First-principles data

Compound & Space group & System & Method & Remark & Result \\
\hline
gas-phase EI fragmentation CHF2O + e⁻ → [CHF2]⁺ + O + 2e⁻ & - & parent molecule: difluoromethoxy radical & CCSD(T)//ωB97X-D3(BJ) & not checked against measurements & thermochemical threshold at 0 K 12.86 eV \\
NH* + * → H* + N* on Si-terminated NiSi2(111), with * a surface site & - & - & rev-vdW-DF2 & this method missed its lab check & forward activation barrier from the adsorbed reactant 1.23 eV \\
monoclinic HfO2 & - & H_i–H_i pair, charge -1, spin 1/2, about Ci symmetry, nucleus: Hf with 7 O at 2.05 to 2.25 Å, 4.62 Å from the atom with the most spin, mean of 2 alike & DFT-HSE06 & this charge is never the stable one & net spin within the atom's Voronoi cell 0.006 electrons; atomic d spin population ρd (PAW sphere) 0.005 electrons \\
gaseous FNO2⁺ & - & doublet, in loosely held pieces, cation of: nitryl fluoride & ωB97X-D3(BJ) & - & minimum internuclear distance r_min(N–O) 1.111 Å; interatomic distance d(N-F) 2.769 Å \\
cubic Cu & Fm-3m, no. 225 & in biaxial tension in (110), equal strains in the plane, free along its normal & DFT-r2SCAN & past the first instability in r2SCAN & minimum acoustic tensor eigenvalue ρv² under 8% biaxial strain -1.9 GPa; minimum acoustic tensor eigenvalue ρv² under 10% biaxial strain -6.4 GPa; minimum acoustic tensor eigenvalue ρv² under 16% biaxial strain -15.6 GPa \\
second transition state in the aqueous cleavage of the Si-O bond of SiF3-OSi(OH)3 (a cluster model of SiO2) by HF with acetic acid & - & 3 further explicit waters, etchant at 1 mol/L, its parts already together, associative path; at this point: Si-O forms & B3LYP-D4/C-PCM & - & Si-O bond distance (bond to the leaving group) 1.658 Å; imag. freq. (abs. value) 70 1/cm; internuclear distance of the nascent Si–O bond 2.752 Å; entering group–reaction centre–leaving group angle 75 degrees \\
gas-phase dissociative attachment (e + BBr2(SH) → SH⁻ + BBr2) & - & - & CCSD(T)//ωB97X-D3(BJ) & not checked against measurements & thermochemical threshold at 0 K 2.17 eV \\
bare Co(0001) & - & reaction Ta(NMe2)5 → C10H29N5Ta* + H* (by C-H scission; Ta(NMe2)5 = pentakis(dimethylamido)tantalum), 0.84 nm² cell & r²SCAN+rVV10 & crowded by its periodic images & dTS(C–H) of the bond cleaved in the reaction 1.67 Å; lower bound on the saddle-point imaginary frequency 486 1/cm; ΔZPE‡ relative to the separated reactants -0.16 eV \\
ZnTe & - & B replacing Zn & DD-RSH-CAM & this method missed its lab check & maximum stable charge state, q_max 1 e; lowest stable net charge -1 e \\
diamond-cubic Ge & Fd-3m & interstitial Mn, net spin 5 μB at charge +2 and 4 μB at charge +1 & r²SCAN + one-dimensional multiphonon theory with HSE06 coupling & the carrier changes its orbital on the way; from an extrapolated curve; other routes probably dominate; such values missed their lab check badly, and real capture can be far faster & electron capture cross section by direct multiphonon emission at 300 K for the defect in charge state +2 4.9e-17 cm² \\
paratellurite (TeO2) & - & Ga_Te & DD-RSH-CAM & this charge state isn't settled & shortest Ga–O bond length, q = -1 1.80 Å; magnitude of the Ga displacement from its lattice site for defect charge -1 0.46 Å; shortest Ga–O bond length, q = -3 1.79 Å; magnitude of the Ga displacement from its lattice site for defect charge -3 0.59 Å \\
monoclinic Al7BN8 & Cm, no. 8 & Hf_B, an ordered alloy & DFT-HSE06 & a lower state may be missing; a further charge may be stable; this method missed its lab check & maximum stable charge state, q_max 1 e; lowest stable net charge -1 e \\